Calculated properties

We ran HISS on orthorhombic NiMgSi in Pnma and found that its DOS within ~0.4 eV of EF is 0.253 states/eV per atom.
When La5GaSe4 in I4/m is calculated with r²SCAN+SOC, the DOS within ~0.4 eV of EF is 0.452 states/eV per atom.
When orthorhombic Sn4Mo3ReW4 in Amm2 is calculated with r²SCAN, the DOS within ~0.4 eV of EF is 0.398 states/eV per atom and the mixing energy relative to WMoSn and WReSn in the I4/mmm structure is -8.389 meV atom⁻¹.
We ran HSEsol on Al substituting for Ge (3-fold site) in Ge2SbSe3 in P-1 (1 in 12) and found that its DOS within ~0.4 eV of EF is 0.174 states/eV per atom.
When neutral H at an interstitial site in cubic Ir4YCa in F-43m (24-atom cell) is calculated with HSE06, the DOS within ~0.4 eV of EF is 0.553 states/eV per atom.
When hexagonal Al3Au7 in P63mc is calculated with HSE06, the DOS within ~0.4 eV of EF is 0.236 states/eV per atom.
When a neutral La vacancy in tetragonal Al3LaSi in I4mm (25-atom cell) is calculated with PBEsol, the DOS within ~0.4 eV of EF is 0.460 states/eV per atom.
When a neutral Al vacancy (site 2 of 3) in tetragonal Al8NiZr2 in P4/mmm (33-atom cell) is calculated with LDA, the DOS within ~0.4 eV of EF is 0.353 states/eV per atom.
When neutral He at an interstitial site in tetragonal Ti2Ba2O5 in P4/mmm (36-atom cell) is calculated with HSE06, the DOS within ~0.4 eV of EF is 0.262 states/eV per atom.
We ran AM05 on monoclinic Bi3Sb3Te8 in C2/m and found that its DOS within ~0.4 eV of EF is 0.385 states/eV per atom.
When tetragonal AlRh2Mg in P4/mmm is calculated with HSE06, the DOS within ~0.4 eV of EF is 0.237 states/eV per atom.
We ran HSE06 on a Na dopant on a Mg site in spinel VMg2O4 (1 in 8) (remark: doubtful: the cell's symmetry or starting geometry may have kept it from a lower structure) and found that its DOS within ~0.4 eV of EF is 0.067 states/eV per atom and its largest local magnetic moment (spin contribution) is 0.792 μB.
We ran mBEEF on a Li dopant on an Al site in H-phase AlTi2N (1 in 8) and found that its DOS within ~0.4 eV of EF is 0.453 states/eV per atom.
When orthorhombic NiV5 in Cmmm is calculated with LDA, the DOS within ~0.4 eV of EF is 1.235 states/eV per atom.
When rhombohedral Y8C3Se4O in R-3m is calculated with PBEsol, the DOS within ~0.4 eV of EF is 0.247 states/eV per atom.
When monoclinic GaAlCo4Zr4 in C2/m is calculated with BEEF-vdW, the DOS within ~0.4 eV of EF is 0.950 states/eV per atom.